Simulation summary

We ran HSE on L12 TaCo3 in Pm-3m (+1.5% biaxial strain in the (001) plane, other dimensions held) and found that its lowest ω_opt(Γ) (< 0 if imaginary) is 167.2 cm⁻¹. We ran HSE12s on tetragonal Rh-Al compound Rh3Al in P4/mbm (same cell size and shape as Pd3Al) and found that its mean density of states in a window of roughly ±0.4 eV centred on EF is 0.568 states/eV per atom. When BaCuGa2 in R-3m is calculated with GGA-PBEsol, the ΘD (elastic) is 248.2 K. We ran r2SCAN+D3(BJ)-ATM on orthorhombic sodium palladium oxide Na2PdO2 in Cmc21 (remark: doubtful) and found that its electron effective mass m* is 1.45 m_e.